First-principles data

We ran DFT-HSE06 on MgBeS2 (I-42d) and found that its calculated least direct gap is 4.16 eV, its density is 2.24 g/cm³ and its energy above competing phases is 59 meV/atom. When MgK$_2$Se$_2$ (#72) is calculated with DFT-HSE06, the calculated least direct gap is 3.67 eV and the calculated band gap with spin-orbit coupling is 3.40 eV. We ran HSE06+D3 on PbMgGa$_2$O$_8$H$_4$ (#6) and found that its calculated least direct gap is 3.34 eV and its density is 5.86 g/cm³. We ran DFT-HSE06 on BaIrF6 (R-3) and found that its calculated least direct gap is 2.24 eV. We ran DFT-HSE06 on Al$_6$La$_4$SrO$_{16}$ (#6) and found that its calculated least direct gap is 5.30 eV. When AgB3O5 (P21212) is calculated with DFT-HSE06, the calculated least direct gap is 4.80 eV, the calculated band gap with spin-orbit coupling is 4.71 eV, the density is 4.01 g/cm³ and the energy above competing phases is 33 meV/atom. We ran DFT-HSE06 on TaS$_2$Br$_2$ (#70) and found that its calculated least direct gap is 2.51 eV. We ran DFT-HSE06 on In$_4$N$_3$F$_3$ (#199) and found that its calculated least direct gap is 1.59 eV, its calculated band gap with spin-orbit coupling is 1.59 eV, its density is 6.60 g/cm³ and its energy above competing phases is 116 meV/atom.